Calculated properties

compound, symmetry, system, method, remark, result
zinc-blende GaP, F-43m, "Sn on P's site, net spin 1 μB at charge 0 and 0 μB at charge -1", HSE, "from an extrapolated curve; such barriers missed their lab check, and real ones can be far lower", classical capture barrier from the configuration-coordinate curves (electron capture at charge 0) 1.74 eV; classical capture barrier from the configuration-coordinate curves (hole capture at charge -1) 0.23 eV
rutile SnO2, P4_2/mnm, "rhenium dopant on a tin site, net spin 2 μB at charge +1 and 3 μB at charge 0", HISS, "such barriers missed their lab check, and real ones can be far lower", classical capture barrier from the configuration-coordinate curves (electron capture at charge +1) 0.01 eV; Marcus capture barrier (electron capture at charge +1) 0.01 eV; Marcus capture barrier (hole capture at charge 0) 0.83 eV
monoclinic ZrO2, P2_1/c, "copper dopant on a zirconium site, net spin 3 μB at charge +2 and 2 μB at charge +1", HSE, "the same atoms are lower as another defect; the spin is unsure; the host also self-traps holes; from an extrapolated curve; such barriers missed their lab check, and real ones can be far lower", classical capture barrier from the configuration-coordinate curves (hole capture at charge +1) 0.14 eV; Marcus capture barrier (hole capture at charge +1) 0.15 eV
α-Al2O3, R-3c, "magnesium dopant on an aluminum site, net spin 2 μB at charge +1 and 1 μB at charge 0", DD-r²SCAN, "from an extrapolated curve; such barriers missed their lab check, and real ones can be far lower", classical capture barrier from the configuration-coordinate curves (hole capture at charge 0) 0.02 eV; Marcus capture barrier (hole capture at charge 0) 0.03 eV
beta-Ga2O3, -, "osmium dopant on a gallium site, on the Ga site with 6 O neighbours at a mean 2.00 Å, net spin 3 μB at charge +2 and 2 μB at charge +1", HSE, "the host also self-traps holes; such barriers missed their lab check, and real ones can be far lower", classical capture barrier from the configuration-coordinate curves (hole capture at charge +1) 0.32 eV; Marcus capture barrier (hole capture at charge +1) 0.29 eV
rutile TiO2, P4_2/mnm, "osmium dopant on a titanium site, net spin 1 μB at charge +3 and 2 μB at charge +2", DD-r²SCAN, "depends on the cell's size; the host also self-traps holes; such barriers missed their lab check, and real ones can be far lower", classical capture barrier from the configuration-coordinate curves (hole capture at charge +2) 0.07 eV; Marcus capture barrier (hole capture at charge +2) 0.07 eV
AlN, -, "nitrogen vacancy defect neighboring a germanium dopant on an aluminum site, net spin 0 μB at charge +2 and 1 μB at charge +1", r²SCAN, "from an extrapolated curve; such barriers missed their lab check, and real ones can be far lower", classical capture barrier from the configuration-coordinate curves (electron capture at charge +2) 0.70 eV
rhombohedral LaAlO3, R-3c, "magnesium dopant on an aluminum site, net spin 3 μB at charge +2 and 2 μB at charge +1", DD-r²SCAN, "from an extrapolated curve; such barriers missed their lab check, and real ones can be far lower", classical capture barrier from the configuration-coordinate curves (hole capture at charge +1) 0.05 eV; Marcus capture barrier (hole capture at charge +1) 0.09 eV